Simulation summary

## BaZnGa2Ge (space group I-4m2)
SevenNet-0 (machine-learned potential) results
shear modulus (Hill average): 8.77 GPa
Young's modulus (Hill average): 24.65 GPa
elastic constant C11: 53.75 GPa
elastic constant C12: 38.91 GPa
elastic constant C13: 36.35 GPa
elastic constant C33: 58.49 GPa